Computed values

With PBE, we obtain for rhombohedral tin lead silicide SnPbSi6 (R3m, rhombohedral) (-1.5% biaxial strain in the (0001) plane) an out-of-plane strain normal to (0001) of 0.760 %. Calculations on trigonal HfSnSSe3 (P3m1, trigonal) (+2% biaxial strain in the (0001) plane) with r2SCAN+D3(BJ) yield an out-of-plane strain normal to (0001) of -1.254 %. With PBE, we obtain for NaInS2 (R-3m) (-1.2% biaxial strain in the (0001) plane) an out-of-plane strain normal to (0001) of 0.763 %. With r²SCAN, we obtain for LaLuAl2O6 (R32) (+1.2% biaxial strain in the (0001) plane) an out-of-plane strain normal to (0001) of -0.550 %. With PBEsol, we obtain for hexagonal ordered W0.4Mo0.6N (P-6m2, hexagonal) (+1.6% biaxial strain in the (0001) plane) an out-of-plane strain normal to (0001) of -1.037 %. With PBE+D3(BJ), we obtain for rhombohedral MoSeTe (R3m, rhombohedral) (-2.4% biaxial strain in the (0001) plane) an out-of-plane strain normal to (0001) of 1.568 %. With PBE, we obtain for rhombohedral hafnium tantalum carbide HfTaC2 (R-3m, rhombohedral) (-0.5% biaxial strain in the (0001) plane) an out-of-plane strain normal to (0001) of 0.292 %. With rev-vdW-DF2, we obtain for hexagonal tin rhenium selenide SnReSe4 (P-6m2, hexagonal) (+1.6% biaxial strain in the (0001) plane) an out-of-plane strain normal to (0001) of -1.421 %.